Simulation summary

compound; system; method; remark; result
atomic Cl on the Pd(111) surface; 1.7 Cl atoms/nm², most stable site; rev-vdW-DF2; -; "lowest of three vibrational eigenfrequencies with only the Cl atom free to move 119 1/cm; middle of the three vibrational frequencies of Cl (host atoms fixed) 124 1/cm; frequency ν of the stiffest of the three localized Cl modes with the host held fixed 216 1/cm"
one chlorine atom introduced into the amorphous Ta₄N₅ structure; in one cell, at the most stable site, with nearby atoms Ta 2.38, Ta 2.45, Ta 2.48, N 2.68 Å away; DFT-r2SCAN; "a most stable site has a host atom moved to another place, and a lower one may have been missed; a learned potential made the glass"; "vibration frequency of the softest of the three chlorine modes in a static host 216 1/cm; Cl vibrational frequency (host atoms fixed, middle of three modes) 318 1/cm; frequency of the highest of three localized Cl vibrations with the host held fixed 404 1/cm"